Calculated properties

Calculations on one impact of a neutral 25 eV Ne atom on Si(100)-(2×1) with H-saturated dimers (1 H on each dimer Si) (incident at 0° to the surface normal, trajectory 1.92 Å and 0.14 Å from two Si atoms at 1.2 Å and 2.5 Å below the top respectively, 0 K slab, depth zero at the host's highest atom and increasing inward) with r2SCAN molecular dynamics (remark: one trajectory, not a mean) yield an E_kin,slab(t = 27.1 fs) of 4.81 eV, an E_kin,slab(t = 35.1 fs) of 15.74 eV, an E_kin,slab(t = 69.8 fs) of 8.12 eV, an E_kin,slab(t = 105 fs) of 5.08 eV, an E_kin,slab(t = 140.2 fs) of 3.90 eV and an E_kin,slab(t = 175.4 fs) of 7.39 eV.